Computed values

DFT-PBEsol gives N diffusion along the Σ9 (221)[1-10] symmetric tilt grain boundary in fcc Rh (remark: the same calculation in r2SCAN missed its lab check) a migration barrier of the interstitial N (along [1-10]) of 0.65 eV and a migration barrier of the interstitial N (along [11-4]) of 1.74 eV.

DFT-PBEsol predicts that N diffusion along the (21-31) twin boundary in hcp Ru (remark: the same calculation in r2SCAN missed its lab check) has a migration barrier of the interstitial N (along [-12-1-3]) of 0.50 eV and a migration barrier of the interstitial N (in the plane, perpendicular to [-12-1-3]) of 1.37 eV.

DFT-r2SCAN predicts that lattice diffusion of N in Ir (remark: this method missed its lab check) has a migration barrier of the interstitial N of 2.26 eV.

DFT-PBEsol gives N diffusion in bulk Mo (remark: the same calculation in r2SCAN missed its lab check) a migration barrier of the interstitial N of 0.79 eV.

DFT-r2SCAN predicts that N diffusion along the coincidence interface of Ir(111) with N-terminated WC-type TaN(0001) (matched at 16:13 surface cells, rotated by 13.9°, TaN strained by 2.7% and 2.7%) (remark: this method missed its lab check; an idealized interface; some host atoms leave their sites in the lowest form) has a migration barrier of the interstitial N (along [-101]) of 1.18 eV and a migration barrier of the interstitial N (along [1-21]) of 1.18 eV.

DFT-r2SCAN predicts that N diffusion along the coincidence interface of Mo(110) with TiN(001) (matched at 12:10 surface cells, rotated by 26.2°, TiN strained by -1.9% and -4.1%) (remark: this method missed its lab check; an idealized interface) has a migration barrier of the interstitial N (along [-111]) of 1.68 eV and a migration barrier of the interstitial N (along [1-12]) of 1.76 eV.